Calculated properties

[GGA-PBE] ordered HgS0.6Te0.4 (space group R3m, rhombohedral): formation energy = -0.1 eV/atom
[r²SCAN] Ti12In2GaSn (space group P-6m2, hexagonal): formation energy = -0.3 eV/atom
[vdW-DF-cx] Ta2WCo9 (space group R3m, rhombohedral): formation energy = -0.3 eV/atom
[PBE+D3(BJ)] TaSn2Te6 (space group P-3m1): formation energy = -0.1 eV/atom
[GGA-PBE] CaCoTlIn3 (space group Pmma, orthorhombic): formation energy = -0.1 eV/atom
[GGA-PBEsol] LuGaAl2O6 (space group R3, rhombohedral) (remark: doubtful: it includes the strain energy of another functional's geometry): formation energy = -2.9 eV/atom
[GGA-PBE] In2GaP3 (space group P3m1, trigonal): formation energy = -0.3 eV/atom
[PW91] HfTaC2 (space group P4/mmm, tetragonal): formation energy = -0.9 eV/atom